Relaxed structures from a DFT study of the aqueous cleavage of the Si-Ge bond of Si(GeH3)3-GeH3 (a cluster model of SiGe) by acid hydrolysis with H3O⁺; 3 further explicit waters

They can include metastable forms and fragments. Learned potentials proposed many of the starting structures.

The reactants' complex (4 Ge, 21 H, 4 O and 1 Si atoms, charge +1, singlet), relaxed in B3LYP-D4 in a continuum of water:
30
pbc="F F F"
Ge -1.98 1.666 -0.04
Si -1.263 -0.093 1.413
Ge -0.02 0.808 3.247
Ge 0.106 -1.691 0.275
Ge -3.207 -1.205 2.255
O 2.062 0.69 -2.451
O -0.372 0.271 -3.172
O 3.197 -1.62 -2.299
O 2.047 1.795 -0.126
H -0.798 2.478 -0.611
H -2.785 1.099 -1.227
H -2.89 2.645 0.734
H 0.3 -0.294 4.28
H 1.318 1.409 2.764
H -0.815 1.921 3.963
H 1.558 -1.187 0.151
H 0.132 -3.024 1.055
H -0.43 -1.985 -1.143
H -2.808 -2.342 3.221
H -4.117 -0.221 3.02
H -4.03 -1.822 1.103
H 2.047 1.117 -1.518
H 1.095 0.517 -2.74
H 2.533 -0.214 -2.381
H -0.42 -0.152 -4.045
H -0.782 -0.365 -2.562
H 2.925 -2.031 -1.461
H 4.167 -1.578 -2.256
H 1.216 2.289 -0.024
H 2.014 1.121 0.574

The products' complex (4 Ge, 21 H, 4 O and 1 Si atoms, charge +1, singlet), relaxed in B3LYP-D4 in a continuum of water:
30
pbc="F F F"
Ge -0.16 -2.697 0.24
Si 1.117 -0.866 -0.637
Ge 2.438 0.138 1.087
Ge 2.493 -1.619 -2.45
Ge -3.559 -0.293 -1.042
O -1.438 0.517 2.512
O -0.945 2.039 0.507
O 0.889 3.712 1.172
O 0.096 0.378 -1.187
H -0.926 -2.302 1.52
H 0.802 -3.851 0.595
H -1.18 -3.215 -0.794
H 1.594 0.453 2.339
H 3.563 -0.835 1.491
H 3.079 1.451 0.588
H 3.436 -2.734 -1.956
H 3.347 -0.464 -3.012
H 1.626 -2.184 -3.594
H -3.809 1.223 -0.958
H -2.611 -0.59 -2.218
H -2.924 -0.785 0.266
H 1.762 3.293 1.091
H -0.606 0.371 2.992
H -1.147 1.453 1.327
H -4.895 -1.022 -1.273
H -0.558 1.418 -0.195
H -0.214 2.711 0.762
H 0.925 4.484 0.584
H -1.668 -0.356 2.149
H -0.525 0.171 -1.905

The products' complex (4 Ge, 21 H, 4 O and 1 Si atoms, charge +1, singlet), relaxed in B3LYP-D4 in a continuum of water:
30
pbc="F F F"
Ge 1.358 2.532 -0.958
Si 0.29 0.393 -0.959
Ge -1.946 0.361 -1.81
Ge 1.64 -1.283 -2.019
Ge -2.116 3.474 1.57
O 0.793 -3.564 1.157
O 2.103 -1.231 1.781
O 0.158 -0.095 0.715
O -1.41 -1.94 1.265
H 2.698 2.435 -0.201
H 1.635 2.937 -2.418
H 0.476 3.601 -0.291
H -1.884 0.585 -3.332
H -2.575 -1.02 -1.53
H -2.817 1.454 -1.169
H 3.064 -1.285 -1.429
H 1.016 -2.677 -1.798
H 1.728 -1.01 -3.533
H -2.381 3.969 0.139
H -3.419 3.553 2.388
H -1.048 4.362 2.232
H 1.792 -2.155 1.61
H 0.882 -4.386 1.666
H 0.984 -3.81 0.236
H 2.926 -1.133 1.274
H 1.034 -0.48 1.175
H -1.625 2.02 1.529
H -0.585 -0.827 0.947
H -0.746 -2.673 1.233
H -2.027 -2.106 0.533
